With r²SCAN, we obtain for a dilute Rh solute in hcp Re (P63/mmc) (remark: it replaces Re) a ΔH_sol (elemental solute reference) of -0.55 eV, an E_sol at the solubility limit of 0.14 eV, a ΔV of -1.3 Å³ per solute atom and a strongest solute–vacancy binding energy among neighboring sites of 0.01 eV. With r²SCAN, we obtain for an isolated Si impurity in AlCoMn2 (F-43m, no. 216) (remark: it replaces Al; with a chemical potential of -0.56 eV for the replaced atom) a ΔH_sol (elemental solute reference) of -0.61 eV. Calculations on an isolated Sb impurity in delta-NTa (Fm-3m, no. 225) with r²SCAN (remark: it replaces Ta; with a chemical potential of -0.6 eV for the replaced atom) yield a ΔH_sol (elemental solute reference) of 4.27 eV. With r²SCAN, we obtain for an isolated As impurity in B2 AlNi (Pm-3m, no. 221) (remark: it replaces Al; with a chemical potential of -1.14 eV for the replaced atom) a ΔH_sol (elemental solute reference) of 0.62 eV. Calculations on an isolated Sc impurity in CePd2Si2 (I4/mmm, no. 139) with r²SCAN (remark: it replaces Ce; with a chemical potential of -2.6 eV for the replaced atom) yield a ΔH_sol (elemental solute reference) of -1.93 eV. With r²SCAN, we obtain for a dilute Sb solute in Ta2Si (I4/mcm) (remark: it replaces Si; with a chemical potential of -1.64 eV for the replaced atom) a ΔH_sol (elemental solute reference) of 1.54 eV. Calculations on an isolated Cu impurity in As2LaRu2 (I4/mmm, no. 139) with r²SCAN (remark: it replaces Ru; with a chemical potential of 0.0 eV for the replaced atom) yield a ΔH_sol (elemental solute reference) of 1.06 eV. With r²SCAN, we obtain for a dilute P solute in DyRu2Si2 (I4/mmm) (remark: it replaces Si; with a chemical potential of -1.92 eV for the replaced atom) a ΔH_sol (elemental solute reference) of -2.73 eV. With r²SCAN+rVV10, we obtain for an isolated Nb impurity in In3Te4 (R-3m, no. 166) (remark: it replaces In; with a chemical potential of -0.52 eV for the replaced atom) a ΔH_sol (elemental solute reference) of 0.01 eV. With r²SCAN, we obtain for a dilute Y solute in SrPtGe (P213) (remark: it replaces Sr; with a chemical potential of -1.69 eV for the replaced atom) a ΔH_sol (elemental solute reference) of -1.48 eV. Calculations on an isolated Sn impurity in AgCu7 (Fm-3m, no. 225) with r²SCAN (remark: it replaces Ag; with a chemical potential of 0.0 eV for the replaced atom) yield a ΔH_sol (elemental solute reference) of 0.06 eV. With r²SCAN, we obtain for a dilute Si solute in FeIr3 (Pm-3m) (remark: it replaces Ir; with a chemical potential of -0.03 eV for the replaced atom) a ΔH_sol (elemental solute reference) of -0.66 eV. With r²SCAN, we obtain for a dilute La solute on Mn's site in rock-salt MnN (Fm-3m) (remark: with a chemical potential of -0.57 eV for the replaced atom) a ΔH_sol (elemental solute reference) of 0.45 eV. Calculations on a dilute B solute on Si's site in Y3Rh2Si3 (Cmcm) with r²SCAN (remark: with a chemical potential of -1.31 eV for the replaced atom) yield a ΔH_sol (elemental solute reference) of 0.26 eV. With r²SCAN, we obtain for a dilute As solute in B2 CoAl (Pm-3m) (remark: it replaces Al; with a chemical potential of -1.07 eV for the replaced atom) a ΔH_sol (elemental solute reference) of 0.60 eV. With r²SCAN, we obtain for an isolated Ti impurity in C2GaTa3 (P63/mmc, no. 194) (remark: it replaces Ta; with a chemical potential of -0.95 eV for the replaced atom) a ΔH_sol (elemental solute reference) of -1.86 eV. Calculations on an isolated Cu impurity in B2 CoFe with r²SCAN (remark: it replaces Fe; with a chemical potential of -0.43 eV for the replaced atom) yield a ΔH_sol (elemental solute reference) of 0.40 eV. Calculations on an isolated Al impurity in MgPPd5 (P4/mmm, no. 123) with r²SCAN (remark: it replaces Mg; with a chemical potential of -2.03 eV for the replaced atom) yield a ΔH_sol (elemental solute reference) of -2.65 eV. With r²SCAN, we obtain for an isolated Si impurity in Cd3Er (Cmcm, no. 63) (remark: it replaces Cd; with a chemical potential of -0.17 eV for the replaced atom) a ΔH_sol (elemental solute reference) of 0.03 eV. With r²SCAN, we obtain for a dilute Ga solute in Ti5Si (R32) (remark: it replaces Si; with a chemical potential of -2.14 eV for the replaced atom) a ΔH_sol (elemental solute reference) of -1.57 eV. Calculations on a dilute Cu solute in Rh4Si5 (P21/m) with r²SCAN (remark: it replaces Si; with a chemical potential of -0.1 eV for the replaced atom) yield a ΔH_sol (elemental solute reference) of -0.02 eV. Calculations on a dilute Sr solute in TaAs (I41md) with r²SCAN (remark: it replaces Ta; with a chemical potential of -0.93 eV for the replaced atom) yield a ΔH_sol (elemental solute reference) of 1.79 eV. Calculations on a dilute Sb solute in YNi2Si (Pnma) with r²SCAN (remark: it replaces Si; with a chemical potential of -1.57 eV for the replaced atom) yield a ΔH_sol (elemental solute reference) of -0.80 eV. With r²SCAN, we obtain for an isolated Co impurity in layered perovskite O4RuSr2 (remark: it replaces Ru; with a chemical potential of -0.86 eV for the replaced atom) a ΔH_sol (elemental solute reference) of -1.46 eV.